Compound, System, Functional, Remark, Thickness coupling coefficient kt² [%]
"(Ca, Hf)-codoped w-Al0.67Sc0.33N with Ca on 4.17% and Hf on 4.17% of cation sites", "zero pressure, one Al28Sc16Hf2Ca2N48 SQS", HSE06, the same calculation in r2SCAN+rVV10 missed its lab check, 22.8
wurtzite AlN with Fe on 25% of the cation sites, "stress-free, one quasi-random Al36Fe12N48 cell", r2SCAN+rVV10, "this method missed its lab check; the gap is narrow, which makes responses unsure; an electronic state is unsure", 5.3